{"formula": "β-acetonitrile (C2H3N)", "xc": "PBEsol+D3", "directionally averaged hole effective mass (harmonic mean) [m₀]": 2.119}
{"formula": "RbGaHf2O6", "sg": "P4/mmm", "case": "(110)-plane biaxial strain: +3%", "xc": "PBEsol", "remark": "doubtful", "directionally averaged hole effective mass (harmonic mean) [m₀]": 1.892}
{"formula": "Ag2Al2S3Te", "sg": "C2", "case": "+0.8% uniaxial deformation along [001]", "xc": "HSE06", "remark": "doubtful", "directionally averaged hole effective mass (harmonic mean) [m₀]": 1.220}
{"formula": "LiAlSnPbO6", "sg": "R3", "xc": "SCAN", "remark": "doubtful", "directionally averaged hole effective mass (harmonic mean) [m₀]": 2.264}